Calculated properties

[r2SCAN] monoclinic MgSi5 [P2_1/m]: density = 2.30 g/cm³, energy above competing phases = 74 meV/atom, cohesive energy = 4.15 eV/atom, states at Fermi level = 0.09 per eV per atom
[r2SCAN+U] anatase-type zirconium oxide: density = 4.75 g/cm³ [experiment: ZrO2 (phase not stated): density = 5.68 g/cm³ (powder, 298 K)]
[r2SCAN+rVV10] In2GeSe5 [Pnma]: density = 5.03 g/cm³, energy above competing phases = 124 meV/atom, cohesive energy = 3.27 eV/atom
[r2SCAN+rVV10] tetragonal YRuGaSb3 [P4/nmm]: density = 7.56 g/cm³, energy above competing phases = 49 meV/atom, cohesive energy = 4.36 eV/atom, states at Fermi level = 0.23 per eV per atom
[r2SCAN] monoclinic BaCaPd2O5 [P2_1]: density = 6.05 g/cm³, energy above competing phases = 77 meV/atom, cohesive energy = 4.67 eV/atom
[PBEsol] rhombohedral NaMgTiTaO6 [R3]: density = 5.65 g/cm³, energy above competing phases = 51 meV/atom
[optB86b-vdW] rhombohedral Ag3RuS8 [R-3]: density = 5.19 g/cm³, energy above competing phases = 21 meV/atom, states at Fermi level = 0.31 per eV per atom
[r2SCAN+rVV10] rhombohedral CuHgPo2 [R-3m]: density = 10.91 g/cm³, energy above competing phases = 114 meV/atom, cohesive energy = 2.36 eV/atom, states at Fermi level = 0.51 per eV per atom
[r2SCAN+rVV10] orthorhombic YRhGaSb3 [Cmce]: density = 7.50 g/cm³, energy above competing phases = 198 meV/atom, cohesive energy = 4.17 eV/atom, states at Fermi level = 0.40 per eV per atom
[r2SCAN] ThC [Cm]: density = 10.54 g/cm³, cohesive energy = 7.16 eV/atom, states at Fermi level = 0.323 per eV per atom [experiment: ThC (Fm-3m): cohesive energy = 1435 kJ/mol (heats of formation); ThC (fcc, Fm-3m): density = 10.65 g/cm³]
[r2SCAN+rVV10] monoclinic WS4 [Pc]: density = 3.73 g/cm³, energy above competing phases = 352 meV/atom, cohesive energy = 4.34 eV/atom
[r2SCAN] orthorhombic CuNi3O6 [Cmmm]: density = 6.13 g/cm³, energy above competing phases = 37 meV/atom, cohesive energy = 4.42 eV/atom, states at Fermi level = 0.16 per eV per atom
[r2SCAN] orthorhombic Mn3IrAl2 [Amm2]: density = 8.12 g/cm³, cohesive energy = 4.44 eV/atom, states at Fermi level = 0.40 per eV per atom
[r2SCAN] tetragonal W4Fe2Ge [I4/mmm]: density = 14.98 g/cm³, energy above competing phases = 57 meV/atom, cohesive energy = 6.41 eV/atom, states at Fermi level = 0.47 per eV per atom
[r2SCAN+rVV10] triclinic CoAu2Te5 [P-1]: density = 8.41 g/cm³, energy above competing phases = 40 meV/atom, cohesive energy = 3.22 eV/atom, states at Fermi level = 0.25 per eV per atom
[r2SCAN] orthorhombic La2YGaO6 [Cmc2_1]: density = 5.91 g/cm³, cohesive energy = 6.55 eV/atom
[r2SCAN] orthorhombic Sn3Ge5 [Pmn2_1]: density = 5.50 g/cm³, energy above competing phases = 49 meV/atom, cohesive energy = 3.60 eV/atom, states at Fermi level = 0.01 per eV per atom
[r2SCAN+U] FeF3 [Pm-3m]: density = 3.27 g/cm³, energy above competing phases = 9 meV/atom [experiment: FeF3 (D0_12, R-3c): density = 3.52 g/cm³]
[r2SCAN] trigonal MnCu4Ga [P-3m1]: density = 8.29 g/cm³, energy above competing phases = 167 meV/atom, cohesive energy = 3.56 eV/atom, states at Fermi level = 0.33 per eV per atom
[r2SCAN] trigonal AlGe [P-3m1]: density = 3.45 g/cm³, energy above competing phases = 283 meV/atom, cohesive energy = 3.45 eV/atom, states at Fermi level = 0.23 per eV per atom
[r2SCAN] monoclinic Sr2NdOsO6 [C2/m]: density = 6.90 g/cm³, energy above competing phases = 10 meV/atom
[r2SCAN+rVV10] monoclinic YAgTa2Te6 [P2_1/m]: density = 8.11 g/cm³, energy above competing phases = 164 meV/atom, cohesive energy = 4.45 eV/atom, states at Fermi level = 0.41 per eV per atom
[r2SCAN] rhombohedral Sr3MgTcO6 [R-3c]: density = 5.30 g/cm³, energy above competing phases = 26 meV/atom, cohesive energy = 5.49 eV/atom
[r2SCAN] hexagonal Ti9PbSi2C6 [P6_3/mcm]: density = 5.63 g/cm³, energy above competing phases = 24 meV/atom, cohesive energy = 6.42 eV/atom, states at Fermi level = 0.33 per eV per atom